[harmonic transition-state theory on RPBE//rev-vdW-DF2] reaction Ni(tmeda)Cl* + Al(C2H5)3Cl* → Ni(tmeda)(C2H5)Cl* + Al(C2H5)2Cl* on Al-terminated Ni2Al3(10-11), tmeda: tetramethylethylenediamine (remark: a bond is so stretched that an adsorbate may be little more than its pieces; a pose with a barely broken bond is lower; the path may rise further; only an estimate, as no saddle converged): log10 of the backward rate constant in site⁻¹ s⁻¹ at 300 °C and unit coverages = 1.7
[RPBE] diffusion of the pair of substitutional Sn and a vacancy on Si sites along the (211) twin boundary in C11b MoSi2 (remark: not checked against measurements): migration energy along [1-20] = 2.04 eV, migration energy along [21-5] = 2.04 eV, lowest activation energy for migration along the boundary minus that in the bulk = 1.24 eV
[PBEsol ΔSCF on r2SCAN+rVV10 geometries] hydroxylated monoclinic ZrO2(-111), with 4.5 bridging OH per nm², C atom (bonded to 2 H, N and C) of intact adsorbed BuNH2, coverage 0.75 per nm² (remark: not checked against measurements; a bond of the surface opens): core-level C 1s binding-energy shift (relative to C bonded to 2 H, N and C in gaseous BuNH2) = -0.79 eV
[optB88-vdW//rev-vdW-DF2] elementary step HfH(NH2)Cl* → HfHCl* + NH2* on HfN(100) with mixed Hf/N termination (remark: the same calculation in rev-vdW-DF2 missed its lab check): forward activation barrier from the adsorbed reactant = 1.16 eV